Cd6FeO8 (space group I4/mmm)
functional: r2SCAN+U
mean Fe spin moment together with the spin it induces in its surroundings: 4 Bohr magnetons

MnVSb2O8 (space group Cmmm, no. 65)
functional: r2SCAN+U
mean Mn spin moment together with the spin it induces in its surroundings: 4 Bohr magnetons
mean V spin moment together with the spin it induces in its surroundings: 2 Bohr magnetons

K2Ni3PdF12 (space group R-3m, no. 166)
functional: r2SCAN+U
mean Ni spin moment together with the spin it induces in its surroundings: 2 Bohr magnetons

Rb2MnSc2Se6 (space group C2/m, no. 12)
functional: r2SCAN+rVV10
mean Mn spin moment together with the spin it induces in its surroundings: 3 Bohr magnetons

MnTiS3 (space group R-3, no. 148)
functional: DFT-r2SCAN
mean Mn spin moment together with the spin it induces in its surroundings: 4.91 Bohr magnetons

K2EuSi4O10 (space group P-1)
functional: r2SCAN+U
mean Eu spin moment together with the spin it induces in its surroundings: 6.99 Bohr magnetons

CuFeCr2O7 (space group P1, no. 1)
functional: DFT-r2SCAN
mean Cu spin moment together with the spin it induces in its surroundings: 0.75 Bohr magnetons
mean Fe spin moment together with the spin it induces in its surroundings: 4.59 Bohr magnetons

Cs2EuBr4 (space group I4/mmm, no. 139)
functional: r2SCAN+U
mean Eu spin moment together with the spin it induces in its surroundings: 6.95 Bohr magnetons

Ag6RuCl12 (space group R-3)
functional: DFT-r2SCAN
mean Ru spin moment together with the spin it induces in its surroundings: 1.99 Bohr magnetons

Lu2FeS4 (space group Fd-3m, no. 227)
functional: DFT-r2SCAN
mean Fe spin moment together with the spin it induces in its surroundings: 3.98 Bohr magnetons

SrMnIrO6 (space group P312, no. 149)
functional: DFT-r2SCAN
mean Mn spin moment together with the spin it induces in its surroundings: 2.74 Bohr magnetons
mean Ir spin moment together with the spin it induces in its surroundings: 2.7 Bohr magnetons

NiPdF6 (space group Fm-3m)
functional: r2SCAN+U
mean Ni spin moment together with the spin it induces in its surroundings: 2 Bohr magnetons

AuSb2Xe2F12 (space group P-1, no. 2)
functional: r2SCAN+rVV10
mean Au spin moment together with the spin it induces in its surroundings: 1 Bohr magnetons

Fr2KMoCl6 (space group Fm-3m, no. 225)
functional: r2SCAN+U+rVV10
mean Mo spin moment together with the spin it induces in its surroundings: 3 Bohr magnetons

Na2RuCl6 (space group P21/c, no. 14)
functional: DFT-r2SCAN
mean Ru spin moment together with the spin it induces in its surroundings: 2 Bohr magnetons

PdF2-type NiF2
functional: r2SCAN+U
mean Ni spin moment together with the spin it induces in its surroundings: 2 Bohr magnetons

Ti2NiPt (space group P4/mmm, no. 123)
functional: DFT-r2SCAN
mean Ti spin moment together with the spin it induces in its surroundings: 0.66 Bohr magnetons

Sc5GaSi2 (space group I4/mcm, no. 140)
functional: DFT-r2SCAN
mean Ga spin moment together with the spin it induces in its surroundings: 0.04 Bohr magnetons

Rb3FeS3 (space group P21/c, no. 14)
functional: DFT-r2SCAN
mean Fe spin moment together with the spin it induces in its surroundings: 4.72 Bohr magnetons

PdSbO4 (space group I41md, no. 109)
functional: DFT-r2SCAN
mean Pd spin moment together with the spin it induces in its surroundings: 0.99 Bohr magnetons

BaGdCo2O5 (space group P4/mmm)
functional: DFT-r2SCAN
mean Gd spin moment together with the spin it induces in its surroundings: 6.98 Bohr magnetons
mean Co spin moment together with the spin it induces in its surroundings: 2.61 Bohr magnetons

NH4MnBr3 (space group P63, no. 173)
functional: r2SCAN+U+rVV10
mean Mn spin moment together with the spin it induces in its surroundings: 5 Bohr magnetons

VOTe (space group Pmmn, no. 59)
functional: DFT-r2SCAN
mean V spin moment together with the spin it induces in its surroundings: 1.53 Bohr magnetons

AcCoRhO6 (space group P312)
functional: r2SCAN+U
mean Rh spin moment together with the spin it induces in its surroundings: 2.9 Bohr magnetons